Calculated properties

| Formula | System | Theory | Remark | Result |
|---|---|---|---|---|
| bare Ru(0001) | band of the C-O stretch of CO bonded to W (mixed with the C-O stretch of CO bonded to Ru; the lower in wavenumber of 2 such; one mode per cell) at the reacting site after the step W(CO)5* → W(CO)4* + CO* (earlier: W(CO)6 dissociates at its bond to CO), 1.0 nm² cell | r2SCAN+rVV10 | the product may have lower forms | mean length of the stretching bonds 1.146 Å; Cartesian force constant between the bond's two atoms (along the bond) 102.0 eV/Å²; share of the named motion in the band 53 % |
| amorphous SiO2 with 4.1 OH per nm² | band of the Si-O stretch of OH bonded to Ru and Si (mixed with the Si-O stretch of OH bonded to Si; one mode per cell) at the reacting site before the step O-H* + O-Ru(C5H5)* → (O)2Ru* + CpH (earlier: RuCp2 binds at O-H and loses Cp as CpH), 1.5 nm² cell | r2SCAN+rVV10 | one small patch, and a learned potential made the glass | mean length of the stretching bonds 1.638 Å; Cartesian force constant between the bond's two atoms (along the bond) 23.7 eV/Å²; share of the named motion in the band 54 % |
| β-Si3N4(0001) with NH2 and NH coverages of 6.0 and 6.0 nm⁻² | band of the free N-H stretch of hydrogen-bonded NH2 bonded to Hf and Si (the lower in wavenumber of 2 such; one mode per cell) at the reacting site before the step N-H* + N-Hf(NH2)3* → (N)2Hf(NH2)2* + NH3 (earlier: HfCl4 binds at N-H and loses Cl as HCl, then NH3 replaces the grafted group's Cl with NH2, releasing HCl (three times)), cell covering 1.5 square nanometres | r2SCAN+rVV10 | - | mean length of the stretching bonds 1.018 Å; Cartesian force constant between the bond's two atoms (along the bond) 39.4 eV/Å² |
| amorphous InGaZnO4 with 6.9 OH per nm² | band of the Al-O stretch of O bonded to Al, Ga and In (mixed with the In-O stretch of O bonded to Al, Ga and In; one mode per cell) at the reacting site after the step O-AlMe(OiPr)* + H2O → O-Al(OH)(OiPr)* + CH4 (earlier: AlMe2(OiPr) monomer binds at O-H and loses Me as CH4), 1.2 nm² cell | r2SCAN+rVV10 | one small patch, and a learned potential made the glass; the product may have lower forms | mean length of the stretching bonds 1.776 Å; Cartesian force constant between the bond's two atoms (along the bond) 13.1 eV/Å²; share of the named motion in the band 46 % |